## (101) face of α-cristobalite SiO2 carrying 4.9 Si-CH3 per nm², etch step (*O)3Si(CH3) + HF(g) + NH3(g) → (*O)2SiF(CH3) + *OH + NH3(g) (HF breaking the Si-O back bond, with NH3 as the proton's relay), 1.63 nm² cell
HSE06-D3(BJ)//r2SCAN+rVV10 with a CCSD(T) cluster correction results
remark: not checked against measurements
E_coads (both molecules before reaction, negative when bound): -0.85 eV
net energy change from isolated reactants to isolated products: 0.13 eV
ΔE (separated reactants → adsorbed products): 0.00 eV

## GaN(0001) surface with 3/4 ML OH and 1/4 ML H2O atop the surface Ga atoms, etch step *Ga + *OH + HF(g) + NH3(g) → *Ga-F + H2O(g) + NH3(g) (HF turning OH into H2O, with NH3 as the proton's relay), 1.05 nm² cell
RPBE//r2SCAN+rVV10 results
remark: not checked against measurements; the polar slab has an unscreened field; the surface is metastable, as it has a lower form
E_coads of both molecules before reaction (negative if bound): -0.56 eV
energy of reaction between the separated reactants and the separated products: -0.40 eV
most favorable ΔEr among the sites examined, with reactants and products both at infinite separation: -0.47 eV
ΔE_rxn (separated reactants → adsorbed products, before desorption): -0.07 eV
energy to desorb both gaseous products: -0.33 eV

## NH2/NH-terminated a-Si3N4 (4.3 NH2 nm⁻², 4.3 NH nm⁻²), etch step (*N)2Si(OH)2 + H2O(g) + H2O(g) → (*N)Si(OH)3 + *NH + H2O(g) (H2O breaking the Si-N back bond, with a second H2O as the proton's relay; once the site has reacted with 1 H2O), at the Si that starts bonded to O at 1.63, O at 1.66, N at 1.75 and N at 1.79 Å, whose 1.75 Å bond breaks, 1.16 nm² cell
r2SCAN+rVV10 results
remark: not checked against measurements; one patch of a glass that a learned potential made; one site of one small amorphous model; the surface is metastable, as it has a lower form
E_coads (both molecules before reaction, negative when bound): -1.30 eV
rxn energy (sep. reactants → sep. products, best site found): -1.30 eV